Computed values

hydroxylated α-cristobalite SiO₂(101) (single silanols, 4.9 OH/nm²), band of the Si-O stretch of OH bonded to Si (mixed with the bend of OH bonded to Si; motion of the slab's own bonds; 4 modes per cell) at the reacting site before the step O-H* + SiH2I2 → O-SiH2I* + HI, 1.6 nm² cell
functional: DFT-PBEsol
mean length of the bonds involved in the stretch: 1.641 Å

H/Si(100)-(2×1) at 1 ML coverage (one H on each dimerized Si), band of the antisymmetric C-H stretch of CH3 bonded to N (the lower in wavenumber of 2 such; 5 modes per cell) at the reacting site after the step Si-H* + HfCp(NMe2)3 → Si-Hf(C5H5)(NMe2)2* + HNMe2, 1.2 nm² cell
functional: DFT-PBEsol
remark: the product may have lower forms
mean length of the bonds involved in the stretch: 1.112 Å